transition-state theory on r²SCAN+rVV10 (no better than guessing on published processes) gives the initial uptake of tricarbonyl(trimethylenemethane)ruthenium after the inhibitor butanal (100 Pa; a full layer wherever it stays) on bare Ru(0001) as against amorphous SiO2 with 4.1 × 10¹⁴ OH/cm² (precursor supplied at 10 Pa) (remark: this method missed its lab check on sticking probabilities; first steps on ideal surfaces, not a film's selectivity; one patch of a glass that a learned potential made; the reference surface relaxed to a lower form; the slab has a lower form; this approach missed its lab check on selectivity; uptake on Ru(0001) may be too high) a log10(R_Ru(0001)/R_SiO2) for uptake at 150 °C of -3.3.